formula & system & theory & remark & closest I(ads)–Mo(surf) contact [Å] & internal I-H bond length of the adsorbate [Å] \\
\hline
HI on the (110) surface of molybdenum precovered with 6.2 bromine atoms per nm² & 1.12 nm² surface supercell & rev-vdW-DF2 & - & 2.80 & 1.72 \\
HI adspecies on the Si termination of Mo$_{5}$Si$_{3}$(110) & - & rev-vdW-DF2 & some starts fell apart, so it may be short-lived & 2.81 & 1.70 \\